DFT results

When the reaction O-H* + MoOCl4 → O-MoOCl3* + HCl at a full inhibitor layer of butylphosphonic acid (bound by BuPO3H2 + OH* → PC4H10O3* + H2O; 5.4 per nm²), less one molecule per cell, on amorphous Al2O3 with 7.2 OH per nm² (1.11 nm² cell, gas at 10 Pa) is calculated with transition-state theory on rev-vdW-DF2//r²SCAN+rVV10 (remark: not checked against measurements; from a constrained structure, not a true saddle; one patch of a glass that a learned potential made; the reference layer relaxed to a lower form; the slab has a lower form; the true top may be higher; with estimated vibrations), the log10 of the rate constant from the adsorbed state in s⁻¹ at 400 °C is -2.0.
We ran transition-state theory on HSE06-D3(BJ)//r²SCAN+rVV10 on the reaction [C2F3O2]* + HfCl4 → Cl* + [C2F3O2]HfCl3 at a full inhibitor layer of CF3COOH (bound by CF3COOH + OH* → C2O2F3* + H2O; 3.4 per nm²), less one molecule per cell, on amorphous SiO2 surface bearing 4.1 OH groups per nm² (in-plane cell area 1.45 nm², pressure of the gas 10 Pa) (remark: not checked against measurements; one patch of a glass that a learned potential made; the slab has a lower form; with estimated vibrations) and found that its log10 of the rate constant from the adsorbed state in s⁻¹ at 250 °C is -0.4.
We ran transition-state theory on HSE06-D3(BJ)//r²SCAN+rVV10 on the reaction RuO4 → RuO4* (in which the surface's Si-N bond parts) at a full inhibitor layer of benzotriazole (bound by benzotriazole + NH2* → C6H4N3* + NH3; 3.4 per nm²) on a-Si3N4 with 4.3 NH2/nm² and 4.3 NH/nm² (in-plane cell area 1.16 nm², pressure of the gas 10 Pa) (remark: not checked against measurements; a structure isn't fully relaxed; from a constrained structure, not a true saddle; its edge-sharing tetrahedra may be unusually reactive; one patch of a glass that a learned potential made; the slab has a lower form; with estimated vibrations) and found that its log10 of the rate constant from the adsorbed state in s⁻¹ at 250 °C is -15.8.
We ran transition-state theory on rev-vdW-DF2//r²SCAN+rVV10 on the reaction Ru(dmpd)2 → Ru(dmpd)* + dmpd* (Ru(dmpd)2 = bis(2,4-dimethylpentadienyl)ruthenium) on amorphous HfO2 with 6.7 OH per nm² (1.19 nm² cell, gas at 10 Pa) (remark: this method missed its lab check on sticking probabilities; a lower path may exist; crowded by its periodic images; one patch of a glass that a learned potential made; other bonds change too; the saddle may be that of another motion; with estimated vibrations) and found that its log10 of the rate constant from the adsorbed state in s⁻¹ at 250 °C is -16.9.